| formula | space group | case | functional | remark | overall reaction energy per atom removed [eV] |
|---|---|---|---|---|---|
| crystalline AlF3 | R-3c | etch reaction AlF3(s) + Hacnac(g) → AlF2(acnac)(g) + HF(g) (acnac = 4-iminopent-2-en-2-olate) | RPBE//r2SCAN+rVV10 | only r2SCAN+rVV10 has a lab check's verdict | 1.02 |
| crystalline CoCl2 | R-3m | etch reaction CoCl2(s) + TMEDA(g) → CoCl2(TMEDA)(g) (TMEDA = tetramethylethylenediamine) | r2SCAN+rVV10 | - | -0.08 |
| β-ZrF4 (100) surface | - | reaction Zr* + 4 F* + 2 H2(g) → Zr vacancy + ZrH2F2(g) + 2 HF(g) at a top Zr atom (originally bonded to 6 F), surface unit cell of 1.54 nm² | ωB97M-V//r2SCAN+rVV10 | r2SCAN+rVV10 missed its lab check on which materials etch | 7.85 |
| GaF3(01-12) with a single extra GaF3 formula unit | - | reaction Ga* + 3 F* + 2 Sn(acac)2(g) → GaF(acac)2(g) + 2 SnF(acac)(g) at the added Ga atom (originally bonded to 6 F), surface unit cell of 2.01 nm² | r2SCAN+rVV10 | this method missed its lab check on which materials etch | 1.42 |
| a-Al2O3 surface, F surface density 7.2 nm⁻² | - | reaction Al* + 3 F* + 3 C2H6(g) → Al vacancy + Al(C2H5)3(g) + 3 HF(g) at a top Al atom (originally bonded to 2 O and 2 F), surface unit cell of 1.11 nm² | r2SCAN+rVV10 | this method missed its lab check on which materials etch; one patch of a glass that a learned potential made; the surface is metastable, as it has a lower form | 9.59 |
| (010) surface of YF3 | - | reaction Y* + 3 F* + H2(g) → Y vacancy + YHF2(g) + HF(g) at a top Y atom (originally bonded to 8 F), surface unit cell of 1.66 nm² | ωB97M-V//r2SCAN+rVV10 | r2SCAN+rVV10 missed its lab check on which materials etch | 8.94 |
| fluorinated (-111) facet of m-ZrO2 carrying 18.0 F per square nanometre | - | reaction Zr* + 4 F* + 3 Zn(C2H5)2(g) → Zr vacancy + ZrF(C2H5)3(g) + 3 ZnF(C2H5)(g) at a top Zr atom (originally bonded to already come out onto the surface, 6.4 Å from its site, and has 6 F), on a reconstructed surface, cell area 1.33 nm² | rev-vdW-DF2//r2SCAN+rVV10 | r2SCAN+rVV10 missed its lab check on which materials etch; the surface has many rebuilt forms, and lower ones may exist; the surface is metastable, as it has a lower form | 5.67 |
| bare CuO(111) surface | - | reaction Cu* + 2 Hacac(g) → Cu vacancy holding 2 H + Cu(acac)2(g) at a top Cu atom (originally bonded to 3 O), surface unit cell of 1.39 nm² | rev-vdW-DF2//r2SCAN+rVV10 | r2SCAN+rVV10 missed its lab check on which materials etch; another spin state is close in energy; its electronic state is in doubt; r2SCAN+rVV10 distorts this crystal's cell | -0.35 |
| amorphous HfF4 | - | reaction Hf* + 4 F* + H2(g) → Hf vacancy + HfHF3(g) + HF(g) at a top Hf atom (originally bonded to 6 F), 1.39 nm² cell | RPBE//r2SCAN+rVV10 | r2SCAN+rVV10 missed its lab check on which materials etch; one site of one small amorphous model | 2.70 |
| crystalline InF3 | R-3c | etch reaction InF3(s) + HI(g) → InF2I(g) + HF(g) | RPBE//r2SCAN+rVV10 | only r2SCAN+rVV10 has a lab check's verdict | 0.95 |
| (110) surface of ZnF2 | - | reaction Zn* + 2 F* + 2 pyridine(g) → Zn vacancy + ZnF2(py)2(g) (py = pyridine) at a top Zn atom (originally bonded to 5 F), surface unit cell of 1.65 nm² | HSE06-D3(BJ)//r2SCAN+rVV10 | not checked against measurements | 1.55 |
| bare MgO(100) surface | - | reaction Mg* + 2 HCOOH(g) → Mg vacancy holding 2 H + Mg(HCOO)2(g) at a top Mg atom (originally bonded to 5 O), surface unit cell of 1.41 nm² | r2SCAN+rVV10 | this method missed its lab check on which materials etch | 0.59 |
| MgCl2(10-14) | - | reaction Mg* + 2 Cl* + CH3CN(g) → Mg vacancy + MgCl2(CH3CN)(g) at a top Mg atom (originally bonded to 5 Cl), 1.56 nm² cell | r2SCAN+rVV10 | not checked against measurements | 2.24 |
| (111) surface of CdF2 | - | reaction Cd* + 2 F* + 2 Hhfac(g) → Cd vacancy + Cd(hfac)2(g) + 2 HF(g) at a top Cd atom (originally bonded to 7 F), surface unit cell of 1.50 nm² | HSE06-D3(BJ)//r2SCAN+rVV10 | r2SCAN+rVV10 missed its lab check on which materials etch | 3.05 |
| crystalline CuCl2 | C2/m | etch reaction CuCl2(s) + 2 H2(g) → CuH2(g) + 2 HCl(g) | r2SCAN+rVV10 | - | 4.55 |
| chlorinated monoclinic HfO2(-111), with 9.2 Cl per nm² | - | reaction Hf* + 4 Cl* + 4 C2H6(g) → Hf vacancy + Hf(C2H5)4(g) + 4 HCl(g) at a top Hf atom (originally bonded to 4 O and 3 Cl), 1.31 nm² cell | rev-vdW-DF2//r2SCAN+rVV10 | r2SCAN+rVV10 missed its lab check on which materials etch; includes the strain of a crowded layer; may include a rearrangement of the surface | 9.84 |
| Co(0001) with an adatom | - | reaction Co* + 4 CO(g) → Co(CO)4(g) at the added Co atom (originally bonded to 3 Co), surface unit cell of 1.31 nm² | RPBE//r2SCAN+rVV10 | not checked against measurements | -2.96 |
| (110) surface of MgF2 | - | reaction Mg* + 2 F* + 2 SiBr4(g) → Mg vacancy + MgBr2(g) + 2 SiFBr3(g) at a top Mg atom (originally bonded to 5 F), surface unit cell of 1.58 nm² | HSE06-D3(BJ)//r2SCAN+rVV10 | r2SCAN+rVV10 missed its lab check on which materials etch | 4.40 |
| crystalline ZnCl2 | Pna21 | etch reaction ZnCl2(s) + N2H4(g) → ZnCl2(N2H4)(g) | RPBE//r2SCAN+rVV10 | only r2SCAN+rVV10 has a lab check's verdict | -0.22 |
| crystalline LaCl3 | P63/m | etch reaction LaCl3(s) + 2 Hacac(g) → LaCl(acac)2(g) + 2 HCl(g) | RPBE//r2SCAN+rVV10 | only r2SCAN+rVV10 has a lab check's verdict | 0.97 |
| bare bixbyite-type In2O3(111) | - | reaction In* + 3 HCl(g) + 2 CO(g) → In vacancy holding 3 H + InCl3(CO)2(g) at a top In atom (originally bonded to 5 O), surface unit cell of 1.78 nm² | RPBE//r2SCAN+rVV10 | not checked against measurements | -1.79 |
| bulk PbF2 | Fm-3m | etch reaction PbF2(s) + CH4(g) → PbF(CH3)(g) + HF(g) | rev-vdW-DF2//r2SCAN+rVV10 | only r2SCAN+rVV10 has a lab check's verdict | 3.86 |
| fluorinated wurtzite ZnO(10-10) with 11.9 F/nm² | - | reaction Zn* + 2 F* + CH3SH(g) → Zn vacancy + ZnF(SCH3)(g) + HF(g) at a top Zn atom (originally bonded to 4 F and 1 O), surface unit cell of 1.34 nm² | rev-vdW-DF2//r2SCAN+rVV10 | r2SCAN+rVV10 missed its lab check on which materials etch; the surface is metastable, as it has a lower form | 1.94 |
| crystalline ZrF4 | C2/c | etch reaction ZrF4(s) + 3 C2H6(g) → ZrF(C2H5)3(g) + 3 HF(g) | HSE06-D3(BJ)//r2SCAN+rVV10 | only r2SCAN+rVV10 has a lab check's verdict | 9.57 |
| LiF(100) | - | reaction Li* + F* + 2 pyridine(g) → Li vacancy + LiF(py)2(g) (py = pyridine) at a top Li atom (originally bonded to 5 F), 1.18 nm² cell | RPBE//r2SCAN+rVV10 | not checked against measurements | 1.81 |
| NiCl2(10-14) with a single extra NiCl2 formula unit | - | reaction Ni* + 2 Cl* + 2 NH3(g) → NiCl2(NH3)2(g) at the added Ni atom (originally bonded to 4 Cl), surface unit cell of 1.44 nm² | HSE06-D3(BJ)//r2SCAN+rVV10 | not checked against measurements; another spin state is close in energy | -0.78 |
| crystalline Ga2O3 | C2/m | etch reaction 1/2 Ga2O3(s) + 3 HCl(g) + NH3(g) → GaCl3(NH3)(g) + 1.5 H2O(g) | RPBE//r2SCAN+rVV10 | only r2SCAN+rVV10 has a lab check's verdict | -2.05 |
| (111) surface of SrF2 | - | reaction Sr* + 2 F* + 2 CH4(g) → Sr vacancy + Sr(CH3)2(g) + 2 HF(g) at a top Sr atom (originally bonded to 7 F), surface unit cell of 1.29 nm² | rev-vdW-DF2//r2SCAN+rVV10 | r2SCAN+rVV10 missed its lab check on which materials etch | 11.70 |
| fluorinated (-111) facet of m-ZrO2 carrying 18.0 F per square nanometre | - | reaction Zr* + 4 F* + Hacac(g) → Zr vacancy + ZrF3(acac)(g) + HF(g) at a top Zr atom (originally bonded to already come out onto the surface, 6.4 Å from its site, and has 6 F), on a reconstructed surface, cell area 1.33 nm² | r2SCAN+rVV10 | this method missed its lab check on which materials etch; the surface has many rebuilt forms, and lower ones may exist; the surface is metastable, as it has a lower form | 2.30 |